DFT results

| crystal | symmetry | case | theory | remark | result |
|---|---|---|---|---|---|
| gallium mononitride | - | As–vacancy defect pair (As_N–V_Ga), in its lowest form at each charge | DFT (r2SCAN) | not checked against measurements | lowest principal value of the elastic dipole (positive if it expands the crystal) (charge -2, Fermi level at the valence band top) 1.8 eV; middle principal value of the elastic dipole (positive if it expands the crystal) (charge -2, Fermi level at the valence band top) 11.9 eV; highest principal value of the elastic dipole (positive if it expands the crystal) (charge -2, Fermi level at the valence band top) 20.4 eV |
| monoclinic HfO2 | P21/c | interstitial N, charge 0, at a 3-fold site of O, C1 symmetry, local vibrational mode: the only one, mainly a stretch of O-N | PBEsol at r2SCAN's lattice | its lab check passed, but had no case like this | harmonic wavenumber 1007 cm-1 |
| fluorinated monoclinic HfO2(-111), with 18.3 F per nm² | - | reaction Hf(OCH3)4* → Hf vacancy + Hf(OCH3)4(g) at a top Hf atom (originally bonded to already come out onto the surface, 6.3 Å from its site, and has 6 F), in a rebuilt form of the surface, 1.31 nm² cell | r2SCAN+rVV10 | not checked against measurements; includes a rearrangement of the surface; the surface has many rebuilt forms, and lower ones may exist; the surface is metastable, as it has a lower form | desorption energy of the etch product 4.12 eV |
| an O vacancy in amorphous In-Ga-Zn oxide (In:Ga:Zn = 1:3:2) | - | - | DD-PBE0 | a learned potential made the glass; not checked against measurements | standard deviation over samples of the long-range migration barrier from the deepest site (charge +2) 0.21 eV |
| NH2 on Rh(111) | - | 1.01 nm² cell | RPBE//rev-vdW-DF2 | lies above a mixture of thinner and denser layers in rev-vdW-DF2 | mean formation energy per adsorbate (9.9 per nm², against NH3(g) and H2(g)) 0.58 eV |
| gas-phase reaction [Mg(OSiMe3)2]2 → 2 Mg(OSiMe3)2 | - | - | PBE0-D3(BJ) | not checked against measurements | dissociation enthalpy at 298 K 284.6 kJ/mol; reaction entropy at 298 K and 1 bar 212 J/(mol K) |
| D023 Al3Zr(114) / 7.7 F atoms per nm² / D023 Al3Zr(114) junction | - | listed from the bottom up, close-packed rows parallel, the two leads aligned | RPBE | the same calculation in r2SCAN missed its lab check; an idealized interface; the parted faces rebuild | work of separation (at the weakest cut) 1.01 J/m² |
| MoSi2 | I4/mmm | Au on Mo's site | RPBE on r2SCAN geometries | not checked against measurements; may not be converged with the cell's size | solution energy (against bulk Au and bulk Mo) 3.82 eV |
| cyclo[C(CHCH)CHCHCHCHCH](ads) + O(ads) → cyclo[C(CCH)CHCHCHCHCH](ads) + OH(ads) on Mo(110) | - | - | RPBE//rev-vdW-DF2 | not checked against measurements | reaction energy (each species adsorbed separately) 0.48 eV |
| amorphous In-Ga-Zn oxide (In:Ga:Zn = 4:1:1) | - | In atom (with a share of the trapped electrons; neighbours O at 2.06, 2.10 and 2.16 Å; nearest metal In at 2.90 Å; 3.69 Å from the defect) at an O vacancy holding one H (charge -1; as H on metal; the missing O was bonded to 4 In; nearest metals In at 1.8 Å, In at 2.0 Å, In at 2.6 Å, In at 2.8 Å and In at 3.4 Å) | r2SCAN ΔSCF | not checked against measurements; a learned potential made the glass; it may ionize in a larger cell; metals trap two of the electrons, and in HSE06 such forms are almost never as stable as charge +1; without the cell's charged background, about 0.2 eV higher per unit of positive charge | core-level In 3d binding-energy shift (relative to its element's mean in the defect-free film) -0.48 eV |
| amorphous InGaZnO_x (In/Ga/Zn molar ratio 4/2/3) | - | O atom (bonded to 2 In and 2 Zn; 3.57 Å from the defect) at interstitial H (charge -1; as H on metal; nearest metals In at 1.9 Å, Ga at 2.0 Å, Ga at 2.1 Å, Ga at 2.8 Å and Zn at 3.4 Å) | LAK on r2SCAN geometries | such values missed their lab check; a learned potential made the glass; usually not the lowest form at this charge | quadrupole coupling C_Q of ¹⁷O 2.90 MHz |
| ZrF4 (β polymorph), (100) surface | - | ligand transfer F* + SiCl2(CH3)2 → Cl* + SiFCl(CH3)2, which hands Cl to a top Zr atom (originally bonded to 6 F), 1.54 nm² cell | r2SCAN+rVV10 | - | Bader charge of the reacting Zr atom at the transition state 2.86 e; Bader charge of the reacting F atom at the transition state -0.78 e; Bader charge of the reacting Si atom at the transition state 2.90 e; Bader charge of the reacting Cl atom at the transition state -0.63 e |
| gaseous MnI(CO)2⁻ | - | quartet, anion of: dicarbonyliodomanganese | PBE0-D3(BJ)//ωB97X-D3(BJ) | the doublet is spin-contaminated, so the true gap may differ much | electronic energy of the doublet relative to the quartet 0.42 eV |
| the reaction CHNH2* → NH2* + CH* on N-terminated ε-TaN(10-11) | - | - | r2SCAN+rVV10//rev-vdW-DF2 | the same calculation in rev-vdW-DF2 missed its lab check | activation barrier from the adsorbed reactant 0.43 eV |
| reaction Ru(EtCp)2(g) + 19 H2(g) → Ru(s) + 14 CH4(g) | - | - | CCSD(T) with measured sublimation enthalpies | - | reaction enthalpy at 298 K -12.03 eV |
| alpha-aluminum(III) oxide | R-3c | Si–vacancy defect pair (Si_Al–V_Al), in the lowest form on its migration path | DFT (r2SCAN) | not checked against measurements | lowest principal value of the elastic dipole (positive if it expands the crystal) (charge -2, Fermi level at the valence band top) -1.8 eV; middle principal value of the elastic dipole (positive if it expands the crystal) (charge -2, Fermi level at the valence band top) 5.5 eV; highest principal value of the elastic dipole (positive if it expands the crystal) (charge -2, Fermi level at the valence band top) 7.0 eV |
| dehydrated amorphous SiO2 with strained, exposed Si sites and 1.4 free OH/nm² | - | O atom (bonded to S) of intact adsorbed MeSO3H, coverage 0.69 per nm² | HSE06 ΔSCF on r2SCAN+rVV10 geometries | its lab check passed, but had no case like this; one small patch, and a learned potential made the glass; the surface is metastable, as it has a lower form; at best metastable, as a reacted form is lower | core-level O 1s binding energy (from the vacuum level of the adsorbate-free surface, calibrated to one measured line) 539.02 eV; core-level O 1s binding-energy shift (relative to the substrate's own line) 0.86 eV |
| low-density a-InGaZnO4 (ρ = 4.75 g/cm³) | - | O atom (bonded to 1 Ga and 2 Zn; 3.28 Å from the defect) at an O vacancy holding one H (charge -1; as H on metal; the missing O was bonded to 2 In and 1 Ga; nearest metals Ga at 1.8 Å, In at 2.2 Å, Zn at 2.7 Å, Ga at 3.0 Å and In at 3.2 Å) | HSE06 on r2SCAN geometries | such values missed their lab check; a learned potential made the glass; it may ionize in a larger cell; metals trap two of the electrons, and in HSE06 such forms are almost never as stable as charge +1; the sign means little, as η is near 1 | quadrupole coupling C_Q of ¹⁷O -4.85 MHz |
| ruthenium monoaluminide | Pm-3m | unsupported (100) film with a thickness of 0.75 nm, made, 5 atomic layers, both faces Al-terminated, with 5.6 O atoms/nm² adsorbed in an ordered layer on the top face, 300 K, current along [010] | RPBE on rescaled r2SCAN geometries | not checked against measurements | ballistic conductance per width (Fermi level shifted by -0.2 eV) 5.39 G₀/nm; ballistic conductance per width (Fermi level shifted by -0.1 eV) 5.69 G₀/nm; ballistic conductance per width (Fermi level shifted by +0.1 eV) 4.44 G₀/nm; ballistic conductance per width (Fermi level shifted by +0.2 eV) 3.75 G₀/nm |
| amorphous InGaZnO_x (In/Ga/Zn molar ratio 3/2/1) | - | O atom (of those within 4 Å) whose 1s level changes most at an O vacancy holding one H (charge +1) | LAK on r2SCAN geometries | such values missed their lab check; a learned potential made the glass; some sites include a lasting rearrangement of the glass | size of the quadrupole coupling C_Q of ¹⁷O (mean over 6 sites) 3.72 MHz; size of the quadrupole coupling C_Q of ¹⁷O (lowest of 6 sites) 0.92 MHz; size of the quadrupole coupling C_Q of ¹⁷O (highest of 6 sites) 5.41 MHz; scatter (1σ) of the size of the quadrupole coupling C_Q of ¹⁷O (over 6 sites) 1.99 MHz |
| gas-phase dissociative electron attachment e⁻ + NEt → H2CN⁻ + CH3 | - | parent molecule: ethylnitrene | PBE0-D3(BJ)//ωB97X-D3(BJ) | not checked against measurements | thermochemical threshold energy at 0 K 0.67 eV |
| hydroxylated (-111) face of monoclinic-phase ZrO2 bearing 4.5 bridging OH groups per square nanometer | - | C atom (in C5H9O2; bonded to 2 O and C) of reacted tBuCOOH (split into C5H9O2 (on Zr) and H (on O)), coverage 0.75 per nm² | r2SCAN on r2SCAN+rVV10 geometries | other products may be lower | Bader charge of C (ground state) 1.62 e |
| pristine Al(111) | - | Cl atom (in Cl4Mo; bonded to Mo; one of 2 alike) of the adsorbed product of the step MoCl5 → MoCl4* + Cl*, coverage 0.91 per nm² | PBEsol ΔSCF on r2SCAN+rVV10 geometries | its lab check passed, but had no case like this; the product may have lower forms | core-level Cl 2p3/2 binding energy (from the Fermi level, calibrated to one measured line) 198.19 eV |
| gas-phase reaction e + Se(NH2)2 → NH2⁺ + Se(NH2) + 2e | - | - | CCSD(T)//ωB97X-D3(BJ) | not checked against measurements | thermochemical threshold energy at 0 K 13.45 eV |
| hydrogenated amorphous silicon carbon nitride (SiCN:H) with 21 at.% H (model composition Si46N32C26H28) | - | one Xe atom, at one cell's lowest site, centred 2.35 Å from the nearest atom of the undisturbed glass, closest contact Xe to H 2.54 Å, at rest | r2SCAN+rVV10 | the glass is a bond-switching model | harmonic wavenumber of the guest with the glass held still (highest mode) 100 cm-1; harmonic wavenumber of the guest with the glass held still (2nd highest mode) 70 cm-1; harmonic wavenumber of the guest with the glass held still (3rd highest mode) 30 cm-1 |
| the reaction 1/2 [Al(N(CH3)2)3]2(g) + IrCp(CO)2(g) → IrAl(s) + CpH(g) + 3 CH3NCH2(g) + 2 CO(g) + H2(g) | - | - | ωB97M(2) with measured sublimation enthalpies and rev-vdW-DF2's formation energy of the solid | the same calculation in ωB97M-V missed its lab check | reaction enthalpy at 298 K 4.96 eV |
| wurtzite-phase Al0.67Sc0.33N (0001) layer between two grounded Ti-terminated TiN (111) contacts | - | 8 cation planes thick, ordered alloy with zigzag chains of the rarer cation, rock-salt TiN strained to fit the film, abrupt single-domain model | TASK on r2SCAN+rVV10 geometries | the same calculation in HSE06 missed its lab check; the electrode is strained by up to 5.6% | electron barrier (interface that the polarization points away from) 0.99 eV; electron barrier (interface that the polarization points toward) 2.12 eV; hole barrier (interface that the polarization points away from) 3.06 eV; hole barrier (interface that the polarization points toward) 1.93 eV |
| H_O (one H on an O site) in amorphous In-Ga-Zn oxide with In:Ga:Zn = 5:1:6 | - | - | DFT (r2SCAN) | a learned potential made the glass; not checked against measurements; the RPA puts such levels lower in energy; leaves out sites that trap nothing; some of its traps are shallow in r2SCAN, and may ionise in a larger cell | standard deviation over sites of the transition level (+1/-1) 0.31 eV; standard deviation over sites of the transition level (+1/-1, after any downhill hop at each charge) 0.30 eV |
| cyclo[CH(SiH3)CHCHCHCH]* -> cyclo[CH(SiH2)CHCHCHCH]* + H* on Si-terminated NiSi2(111) | - | - | harmonic transition-state theory on RPBE//rev-vdW-DF2 | - | log10 of the forward rate constant in s⁻¹ (200 °C) -4.7; log10 of the forward rate constant in s⁻¹ (300 °C) -1.8; log10 of the forward rate constant in s⁻¹ (400 °C) 0.3; log10 of the backward rate constant in s⁻¹ (300 °C, per site at unit coverages) -4.0; log10 of the reaction probability per collision from the gas (300 °C) -18.8 |
| gas-phase ion-pair formation e⁻ + GaCl2(NEt2) → GaCl(NEt2)⁺ + Cl⁻ + e⁻ | - | - | B2GP-PLYP-D3(BJ)//ωB97X-D3(BJ) | not checked against measurements | thermochemical threshold energy at 0 K 7.51 eV |
| bixbyite In2O3 | Ia-3 | Si on In's site next to interstitial O, charge 0, spin 1/2, on the In site with 6 O at a mean 2.19 Å, about C1 symmetry, nucleus: O with 1 Si at 1.62 Å and 1 In at 2.47 Å, part of the defect, 2.09 Å from the atom with the most spin | hybrid DFT (HSE06) | this charge is never the stable one | principal ¹⁷O hyperfine value (smallest in size) -87.3 MHz; principal ¹⁷O hyperfine value (middle in size) -88.1 MHz; principal ¹⁷O hyperfine value (largest in size) -226 MHz; core-polarization part of the isotropic ¹⁷O hyperfine coupling 38.1 MHz |
| the reaction CHCC* → CH* + C2* on Si-terminated IrSi(011) (axes b < a < c) | - | - | r2SCAN+rVV10//rev-vdW-DF2 | the same calculation in rev-vdW-DF2 missed its lab check | activation barrier from the adsorbed reactant 1.57 eV |